harmonic transition-state theory on r²SCAN+rVV10//rev-vdW-DF2 predicts that the step MoF* → Mo* + F* on the Si-terminated Mo3Si(110) surface with a F precoverage of 5.9 nm⁻² (1.35 nm² cell) (remark: the same calculation in rev-vdW-DF2 missed its lab check on clean surfaces' barriers; the layer rearranges into a higher form than its reference, and a lower one may exist; the barrier may be too high, as the path starts above the reactants' lowest state; may be too fast, as any rise to the separated fragments isn't counted) has a log10 of the forward rate constant in s⁻¹ (200 °C) of 1.1, a log10 of the forward rate constant in s⁻¹ (300 °C) of 3.0 and a log10 of the forward rate constant in s⁻¹ (400 °C) of 4.4.

r²SCAN gives N_i-N_i in hexagonal gallium nitride (charge 0, C1 symmetry, local vibrational mode: the 6th highest of 7 found about its light atoms, shared by the defect's N and N, in a phonon gap) (remark: its lab check passed, but had no case like this) an isotope shift of the harmonic wavenumber (¹⁵N in place of ¹⁴N at both of the defect's N) of -7.1 cm-1.

r²SCAN gives Hf_La-Hf_La in A-type lanthanum oxide (in its lowest form at each charge) (remark: its two charges lie on unlike sites or axes; not checked against measurements) a transition level above valence band (+2/0) of 3.84 eV.

LC-ωPBE-D3(BJ)/SMD//B3LYP-D4 gives the aqueous cleavage of the Si-As bond of SiF3-AsH2 (a cluster model of arsenic-doped silicon) by F⁻ (3 further explicit waters, etchant at 1 mol/L, associative path) (remark: this method missed its lab check) a Gibbs energy of the first intermediate relative to the separated reactants (adduct, 25 °C) of -16.3 kJ/mol, a Gibbs energy of the second transition state relative to the separated reactants (Si-O forms, 25 °C) of 7.7 kJ/mol, a Gibbs energy of the second intermediate relative to the separated reactants (adduct, 25 °C) of -2.5 kJ/mol, a Gibbs energy of the third transition state relative to the separated reactants (Si-As breaks and 2 H transfers, 25 °C) of 39.2 kJ/mol and a Gibbs energy of the product complex relative to the separated reactants (25 °C) of -92.9 kJ/mol.